First-principles data

DFT (PBEsol) run on ordered Mo0.75W0.25S2, 2D sheet finished: formation energy = -0.96 eV per atom
DFT (PBEsol) run on ScAl3O6 (space group Cm), neutral Al vacancy (site 2 of 3), 30-atom cell, from the pure elements finished: formation energy = 11.51 eV
DFT (PBEsol) run on hexagonal ordered W0.8Mo0.2N (space group P-6m2), neutral molybdenum-site vacancy, 40-atom supercell, referenced to the pure elements (remark: doubtful) finished: formation energy = -0.87 eV
MACE-MPA-0 (machine-learned potential) run on monoclinic ZrTiMoSi6 (space group P2), sodium on the zirconium site, site fraction 1/4 finished: substitution energy = 3.60 eV
rev-vdW-DF2 run on orthorhombic ordered GeTe0.5Se0.5 (space group Pmc21) finished: volume = 26.1 Å³ per atom
DFT (PBE) run on tetragonal BaCuNiAs2 (space group I-4m2), (100) surface, 8.4 Å thin film finished: density of states within about 0.2 eV of the Fermi level = 0.744 states/eV per atom
DFT-LDA run on rhombohedral YSc2AlN4 (space group R3m), (11-20) surface, 6.3 Å thin film finished: surface energy = 2.41 J/m²
MACE-MPA-0 (machine-learned potential) run on trigonal CSi3 (space group P3m1) finished: formation energy = 0.25 eV per atom